CdHgSTe in P3m1, -1.5% biaxial strain in the (0001) plane by PBEsol -> energy relative to the unstrained cell 3.415 meV/atom, mean in-plane stress, positive in tension -1.185 GPa